Computed values

crystal, system, method, remark, initial-state Zn 1s binding energy relative to the average for zinc in the defect-free film [eV], "Zn 1s binding energy shift in the initial-state approximation, relative to the same atom without the defect [eV]"
low-density non-crystalline InGaZnO4 (mass density 5.53 g/cm³), "Zn atom (bonded to 4 O; 3.31 Å from the defect) at an O vacancy holding one H (charge +1; as H on metal; the missing O was bonded to 3 In and 1 Zn; nearest metals In at 1.8 Å, In at 2.5 Å, In at 2.8 Å, In at 2.9 Å and Zn at 3.0 Å)", r2SCAN, "not checked against measurements; a learned potential made the glass; without the cell's charged background, about 0.2 eV higher per unit of positive charge; with the core hole its sign may differ", 0.39, 0.18